Computed values

According to r²SCAN ΔSCF on r²SCAN+rVV10 geometries, a Cr atom (bonded to 6 C) of intact adsorbed Cr(CO)6 on surface-hydroxylated m-HfO₂(1̄11) (2.3 OH_t and 2.3 OH_br per nm²) (surface coverage 0.76 nm⁻²) (remark: not checked against measurements; a bond of the surface opens; less sure for a transition metal in a compound) has a ΔBE(Cr 2p3/2) vs. gas-phase Cr(CO)₆ (reference Cr bonded to 6 C) of -1.73 eV, an initial-state contribution to the Cr 2p3/2 core-level shift relative to Cr bonded to 6 C in gas-phase Cr(CO)₆ of -0.59 eV and a final-state effect on the Cr 2p3/2 core-electron binding energy shift from Cr bonded to 6 C in gaseous Cr(CO)₆ of -1.14 eV.